- A-type lanthanum oxide, Cu_La defect, charge +1, spin 1/2, about C1 symmetry, nucleus: Cu with 4 O at 1.84 to 1.88 Å and 2 La at 3.21 Å, part of the defect, 3.65 Å from the atom with the most spin: DD-PBE0 on HSE06 geometries (remark: a lower, rearranged state exists) spin-up minus spin-down electron count in the atom's Voronoi cell -0.001 electrons